formula & space group & method & remark & E_mix (ref. CdTe and CdSe, both P3121) [meV atom⁻¹] \\
\hline
Cd3TeSe2 & No. 5 & DFT (LDA) & doubtful: it includes the strain energy of another functional's geometry & 10.09 \\